With r²SCAN+rVV10, we obtain for the band of the rock of CH3 bonded to N (mixed with the antisymmetric N-C stretch of CH3 bonded to N; torsion of OH bonded to Si; the 2nd highest in wavenumber of 3 such; 8 modes per cell) at the reacting site after the step Zr-O-H* + Hf(NMe2)4 → Zr-O-Hf(NMe2)3* + HNMe2 (earlier: ZrCl4 binds at O-H and loses Cl as HCl, then H2O replaces the grafted group's Cl with OH, releasing HCl (three times)) on OH-terminated α-cristobalite SiO2(101) with 4.9 single Si-OH groups per nm² (1.6 nm² cell) (remark: not checked against measurements; the product may have lower forms) an out-of-plane IR intensity per cell of 7.8 km/mol.